Computed values

With r2SCAN+rVV10, we obtain for EtCOOH adsorbed on bare TiN(100) (associative (non-dissociative) adsorption at 0.86 nm⁻²) (remark: at best metastable, as a reacted form is lower in r2SCAN+rVV10) a surface deformation energy of 0.13 eV, a distortion energy of the adsorbate, E_dist,ads of 0.23 eV, an interaction term of the adsorption energy, with adsorbate and surface in their deformed geometries of -1.59 eV and a dispersion component of the adsorption energy from the nonlocal correlation functional of -0.29 eV.

With transition-state theory on r2SCAN+rVV10, we obtain for the reaction N-H* + Ru(EtCp)2 → N-Ru(EtCp)* + EtCpH (Ru(EtCp)2 = bis(ethylcyclopentadienyl)ruthenium) at a full inhibitor layer of CF3COOH (bound by CF3COOH + NH2* → C2O2F3* + NH3; 3.4 per nm²), less one molecule per cell, on amorphous Si3N4, surface groups: 4.3 NH2/nm² + 4.3 NH/nm² (supercell area 1.16 nm², p_gas = 10 Pa) (remark: not checked against measurements; its edge-sharing tetrahedra may be unusually reactive; one patch of a glass that a learned potential made; the slab has a lower form; with estimated vibrations) an Arrhenius activation energy at 250 °C, relative to the adsorbed state of 2.87 eV, a log₁₀ of the Arrhenius prefactor for the surface reaction starting from the adsorbed state, in s⁻¹, at 250 °C of 12.9, a log10(k/s⁻¹) from the adsorbed state at 250 °C of -14.7, a decadic logarithm of the reverse reaction rate constant, k in s⁻¹, at 250 °C of 7.7, an Arrhenius activation energy for desorption of the gaseous product at 250 °C of 0.93 eV and a log10 of the prefactor of desorption of the gaseous product in s⁻¹ at 250 °C of 18.4.

With transition-state theory on PBEsol with r2SCAN+rVV10's prefactor, we obtain for Cu adatom on Cu(110), 1.5% biaxial tension (remark: not checked against measurements) a single-path hopping rate in the most favorable direction at 25 °C of 1.6e+07 s⁻¹, a single-path hopping rate in the most favorable direction at 100 °C of 1.8e+08 s⁻¹, a single-path hopping rate in the most favorable direction at 250 °C of 2.7e+09 s⁻¹ and a single-path hopping rate in the most favorable direction at 400 °C of 1.2e+10 s⁻¹.

With HSE06-D3(BJ)//r2SCAN+rVV10, we obtain for the reaction Sn (adatom) + Ge (top layer) → Sn (top layer) + Ge (adatom) (incorporation of an adatom) on clean Ge(001)-(2×1) (surface cell area 2.56 nm²) (remark: not checked against measurements) an energy change on incorporation (negative if favorable) of 0.12 eV.

Calculations on the reaction Al(N(CH3)2)(dmap)* → Al(N(CH3)2)* + dmap* on Al-terminated θ-CuAl2(001) (dmap: 1-dimethylamino-2-propoxide) with harmonic transition-state theory on optB88-vdW//rev-vdW-DF2 (remark: the same calculation in rev-vdW-DF2 missed its lab check on barriers) yield a log10 of the rate constant of the forward reaction in s⁻¹ at 200 °C of -1.7, a log10 of the rate constant of the forward reaction in s⁻¹ at 300 °C of 0.9, a log10 of the rate constant of the forward reaction in s⁻¹ at 400 °C of 2.7 and a log10 of the reverse rate coefficient in s⁻¹ per surface site at 300 °C, for unit coverages of the reacting species of 1.1.

With DD-PBE0, we obtain for an interstitial O2 in amorphous InGaZnO_x (In:Ga:Zn = 3:1:1) (at a void-edge site hosting molecular O2 (S = 1) at q = 0, neither O coordinated to a metal, EF = EC, O2 gas reference) (remark: a learned potential made the glass; not checked against measurements, and a related check on crystals missed; without dispersion; one site in one model; includes a lasting rearrangement of the glass) a charged-state formation energy (q = -1) of 0.49 eV and a charged-state formation energy (q = -2) of -0.27 eV.

Calculations on an O atom (neighbours Zn at 1.97 Å (which has 4 O), Zn at 1.98 Å (4 O), In at 2.16 Å (6 O), In at 2.18 Å (5 O); 3.59 Å from the defect) at an O vacancy (charge +1; the missing O was bonded to 2 In and 1 Zn; nearest metals In at 2.0 Å, In at 2.0 Å, Zn at 2.2 Å, Zn at 3.1 Å and Ga at 3.1 Å) in amorphous InGaZnO4 of low density (5.24 g/cm³) with DFT (r2SCAN) (remark: a learned potential made the glass; this form is never the stable one in HSE06) yield an integrated s spin density within the atom's PAW sphere of 0.006 electrons and a spin-up minus spin-down p occupancy of the atom's PAW sphere of 0.039 electrons.

With rev-vdW-DF2, we obtain for CCHCCHCHCC* → CCHCHCCHC* + C* on Ru(0001) a C–C separation in the transition state of the bond undergoing scission of 1.97 angstrom, an absolute value of the transition-state imaginary frequency, frozen slab of 383 cm^-1, a net QTAIM charge on the adsorbate in the transition state of -1.70 e and a ZPE correction to Ea,fwd of -0.07 eV.

With CCSD(T)//ωB97X-D3(BJ), we obtain for the gas-phase dissociative electron attachment e⁻ + SrMe2 → SrMe⁻ + CH3 (remark: not checked against measurements) a thermochemical threshold at 0 K of 0.98 eV.

With DFT (PBEsol), we obtain for magnesium- and silicon-codoped wurtzite AlN, with 16.7% and 16.7% of cation sites occupied, respectively ((0001) film, equibiaxial strain +2%, one SQS realization, cell contents Al32Mg8Si8N48) (remark: not checked against measurements) a cell parameter a of 3.188 angstrom and a lattice constant c of 4.925 angstrom.

With PW6B95-D3(BJ)//ωB97X-D3(BJ), we obtain for the gas-phase reaction Si(CH3)3(N(CH3)2) + Si(O)(OSiH3)3 → Si(CH2)(CH3)2(N(CH3)2) + Si(OH)(OSiH3)3 (second reactant: a molecular model of a non-bridging oxygen, which is an Si-O radical; surface modeled: silica) (remark: not checked against measurements) a ΔrH(298 K) of -80.3 kJ/mol.

Calculations on the interface between fcc Cu(111) and CrB-type ZrAl(001) (bottom-to-top order, 20:6 surface-cell match, maximum strain 1.1%, 2° twist between close-packed rows of successive crystals) with r2SCAN + Landauer transport (remark: this method missed its lab check on sharp joins of pure metals; an idealized interface) yield a resistance-area product of 2.26 fΩ m², a 1 − T̄ for electrons incident from the lower Cu (T̄ = mean transmission probability) of 77.1 %, an average electron reflection probability on incidence from the upper ZrAl of 38.4 % and a conductance per area from the Landauer formula of 0.2551 ×10¹⁵ S/m².

Calculations on HCl adsorbate on F-modified α-cristobalite SiO2(101) (F: 4.9 nm⁻²) (associative (non-dissociative) adsorption at 0.61 nm⁻²) with r2SCAN+rVV10 yield a surface deformation energy of 0.01 eV, a distortion energy of the adsorbate, E_dist,ads of 0.00 eV, an interaction term of the adsorption energy, with adsorbate and surface in their deformed geometries of -0.24 eV, a dispersion component of the adsorption energy from the nonlocal correlation functional of -0.10 eV, a ΔZPE_ads of 0.03 eV and a top harmonic vibrational wavenumber of the adsorbate of 2925 cm^-1.

Calculations on the reaction Hacac* → acac* + H* on Al/Rh-terminated RhAl(110) (Hacac: acetylacetone (enol), acac: acetylacetonate) with RPBE//rev-vdW-DF2 yield an apparent activation barrier, referenced to the gas-phase reactant of 0.97 eV.

Calculations on Ca substituting for Al in wurtzite AlN (total spin moment of 1 μB in the 0 charge state and 0 μB in the -1 charge state) with DFT (r2SCAN) (remark: from an extrapolated curve; such barriers missed their lab check, and real ones can be far lower) yield a classical hole-capture energy barrier from the crossing of the configuration-coordinate curves, initial charge -1 of 0.04 eV.

With DFT (r2SCAN), we obtain for crystalline germanium (Fd-3m) with 6.8×10²⁰ cm⁻³ of nitrogen impurities occupying 1.56% of the lattice sites (neutral dopants arranged periodically, cell fixed to the undoped r2SCAN cell) an average relative lattice constant change expected on relaxing the supercell of -0.482 % and a relative change in lattice parameter per unit dopant concentration of -7.05 Å³.

Calculations on interstitial H next to interstitial H in 4H-CSi (4H phase, S = 1/2 center with net charge -1 e, local symmetry close to C1) with hybrid DFT (HSE06) (remark: this charge is never the stable one) yield a net unpaired spin on all carbon atoms combined of 0.35 electrons, a net unpaired spin on all hydrogen atoms combined of 0.47 electrons and a net unpaired spin on all silicon atoms combined of 0.18 electrons.

With hybrid DFT (HSE06), we obtain for missing O atom near the interface of amorphous Al2O3 with amorphous InGaZn4O7 (z = 2.1 Å into a-Al2O3 (z = 0 at interface 2), bonding neighbors: 3 Al) (remark: one site in one model; a metastable level; not converged with the cell's size; this method missed its lab check) a vertical transition level relative to the a-InGaZn4O7 valence band maximum, q = +1 → 0 of 3.17 eV, an E_relax after vertical transition (+1 → 0) of 1.02 eV, a vertical transition level relative to the a-InGaZn4O7 valence band maximum, q = 0 → +1 of 0.77 eV, an E_relax after vertical transition (0 → +1) of 1.38 eV and a mass-weighted displacement ΔQ between charge states +1 and 0 of 3.4 amu^½ Å.

With r2SCAN + spin-orbit coupling + Boltzmann transport with a constant relaxation time, we obtain for LuPd2Si (Pnma) (r²SCAN geometry, cell setting with c < b < a) (remark: the same calculation in r2SCAN missed its lab check on Hall coefficients for a constant mean free path; so anisotropic that a polycrystal's value can lie far from the mean) an ordinary low-field Hall coefficient RH for B ∥ a at 295 K (negative for electrons) of -9.79 ×10⁻¹⁰ m³/C, a 295 K ordinary Hall coeff. (low field, B along b, − for electrons, + for holes) of -5.10 ×10⁻¹⁰ m³/C, an ordinary part of the weak-field Hall coefficient at 295 K for H//c (RH < 0 if electron-like) of -4.65 ×10⁻¹⁰ m³/C and an ordinary Hall effect (OHE) coefficient averaged over orientations at 295 K (weak field, negative for electrons) of -6.51 ×10⁻¹⁰ m³/C.

With PBE0-D3(BJ)//ωB97X-D3(BJ), we obtain for the gas-phase electron-impact dissociative ionization e + Ta(OH)2 → Ta(OH)⁺ + OH + 2e (remark: not checked against measurements; a ground state's spin is unsure) a thermochemical threshold at 0 K of 12.44 eV.

Calculations on the reaction Mo(N(CH3)2)4* → Mo(N(CH3)2)3* + N(CH3)2* on Mo(110) precovered with 24.0 B per nm² (1.75 nm² cell) with harmonic transition-state theory on RPBE//rev-vdW-DF2 (remark: the saddle has no imaginary mode on a rigid slab; the surface itself rearranges; the search may have missed a lower arrangement of the layer; may be too fast, as any rise to the separated fragments isn't counted) yield a log10 of the rate constant of the forward reaction in s⁻¹ at 200 °C of 13.0, a log10 of the rate constant of the forward reaction in s⁻¹ at 300 °C of 13.1, a log10 of the rate constant of the forward reaction in s⁻¹ at 400 °C of 13.1 and a log10 of the reactive sticking coefficient at 300 °C of -5.0.

Calculations on the Σ39 (752)[-111] symmetric tilt grain boundary in CsCl-type RuAl with RPBE (remark: not checked against measurements) yield a work of separation of the interface of 3.09 J m⁻².

With HSE06+rVV10 on r2SCAN+rVV10 geometries, we obtain for one nickel atom on an unsupported 1H-phase WSe2 monolayer with one selenium vacancy on the upper side (remark: the same calculation in r2SCAN+rVV10 missed its lab check; the path crosses beside the opening) a transition-state energy for penetration relative to the free atom of -0.54 eV and a transition-state energy for passing through the sheet, relative to an adatom on the pristine sheet of 1.24 eV.

Calculations on bilayer WSi2N4 in the parallel AbBcBbA BcCaCcB configuration (registry given bottom first, anions in caps, symmetric dual-gate FET doping, electronic T = 300 K, frozen ions, top-minus-bottom vacuum offset with both sides extrapolated to the slab center (halfway between the outermost atoms)) with rev-vdW-DF2 (remark: the same calculation in r2SCAN+rVV10 missed its lab check) yield an out-of-plane potential step at hole sheet concentration ps = 3×10¹³ cm⁻² of 14.0 mV, an out-of-plane potential step at hole sheet concentration ps = 1×10¹³ cm⁻² of 42.4 mV, an out-of-plane potential step at hole sheet concentration ps = 0.3×10¹³ cm⁻² of 93.6 mV, a ΔV (undoped) of 139.1 mV, a Δφ (0.3×10¹³ electrons/cm²) of 84.3 mV and a Δφ (1×10¹³ electrons/cm²) of 40.1 mV.

With DFT (r2SCAN), we obtain for Pb substituting for Al in CuAu-ordered AlAs2Ga (P-4m2) (alloy with an ordered atomic arrangement) a shortest Pb–As bond length, q = -1 of 2.78 angstrom and a displacement of Pb from the lattice site in charge state -1 of 0.49 angstrom.

Calculations on the gas-phase silylation Ir(acac)(CO)2 + SiHCl3 → Ir(SiCl3)(CO)2 + Hacac (Hacac: acetylacetone (enol), acac: acetylacetonate) with transition-state theory with Eckart tunneling on PBE0-D3(BJ)//ωB97X-D3(BJ) (remark: not checked against measurements) yield a log10 of the bimolecular rate constant in cm³/(molecule·s) at 100 °C (high-pressure limit) of -25.9, a log10 of the bimolecular rate constant in cm³/(molecule·s) at 200 °C (high-pressure limit) of -23.5, a log10 of the bimolecular rate constant in cm³/(molecule·s) at 300 °C (high-pressure limit) of -22.0 and a log10 of the bimolecular rate constant in cm³/(molecule·s) at 400 °C (high-pressure limit) of -20.8.

Calculations on the initial uptake of bis(tert-butylimido)bis(dimethylamido)molybdenum after the inhibitor 3-hexyne (100 Pa; a layer with a one-molecule gap in each cell wherever it stays) on clean W(110) vs. a-Si3N4 bearing 4.3 NH2/nm² and 4.3 NH/nm² (p_precursor = 10 Pa) with transition-state theory on rev-vdW-DF2//r2SCAN+rVV10 (no better than guessing on published processes) (remark: this method missed its lab check on sticking probabilities; first steps on ideal surfaces, not a film's selectivity; one patch of a glass that a learned potential made; the limits are for a further step that takes 1 s or no time; the slab has a lower form; this approach missed its lab check on selectivity; uptake on W(110) is rough) yield a lower limit of log_10[R_uptake(W(110))/R_uptake(Si3N4)] at 150 °C of -54.9, a lower limit of log_10[R_uptake(W(110))/R_uptake(Si3N4)] at 250 °C of -44.7, a lower limit of log_10[R_uptake(W(110))/R_uptake(Si3N4)] at 350 °C of -37.8, a maximum log10 ratio of uptake rates, W(110) over Si3N4, at 150 °C (upper bound) of -41.3, a maximum log10 ratio of uptake rates, W(110) over Si3N4, at 250 °C (upper bound) of -33.7 and a maximum log10 ratio of uptake rates, W(110) over Si3N4, at 350 °C (upper bound) of -28.5.

Calculations on interstitial Ta in rhombohedral FOY (R-3m) with r2SCAN with HSE06 band edges (remark: a lower state may be missing; an unsure finite-size correction; such peaks were too low in GaN) yield a luminescence peak if a centre of charge +2 captures a hole radiatively of 2.75 eV.

With RPBE, we obtain for missing O atom near the interface of amorphous Al2O3 with amorphous SiO2 (0.9 Å into the amorphous SiO2 from interface 1, total charge 0, reaction: Si-Si + H2 → Si-H + H-Si) (remark: one path at one site in one model; not checked against measurements) an initial-state energy, EIS, with the lone neutral site and H2 in the gas phase as the energy zero of 0.20 eV, an ETS − E(site⁰) − E(H2, gas) of 2.85 eV and an EFS relative to neutral site + H2(g) of 1.19 eV.

Calculations on the transformation of HF plus Si(OH)3(OBF2) into BF3 plus Si(OH)4 under aqueous conditions (1 M in pure H2O, no dissociation, no explicit solvent waters) with PBE0-D3(BJ)/SMD//B3LYP-D4 (remark: ωB97M-V favors borates' fluorination far too much, to judge by measurements; the continuum hydrates HF too weakly) yield a reaction free energy at 25 °C of -12.0 kJ/mol.

Calculations on scission of surface-bound CCHCHCHCCHCHC into surface-bound CCHCHCHC and CHCHC on Rh(111) predosed with N to 4.0 atoms/nm² (1.01 nm² surface supercell) with rev-vdW-DF2 (remark: not checked against measurements; the layer rearranges into a higher form than its reference, and a lower one may exist) yield a reaction energy for separately adsorbed reactants and products of 0.23 eV.

With r2SCAN+rVV10, we obtain for a free-standing (011) film of 8 cation layers cut from polar orthorhombic (Pca21) Hf0.5Zr0.5O2 (polar axis c, Hf and Zr in alternate planes, with 1 × (Cl⁻ added on the positive face and H⁺ added on the negative face) per 37 Å² cell) (remark: not checked against measurements) an average net cation charge from Bader analysis in cation layer 7, counted from the face with positive bound charge of 2.68 e and an average net cation charge from Bader analysis in cation layer 8, counted from the face with positive bound charge of 2.62 e.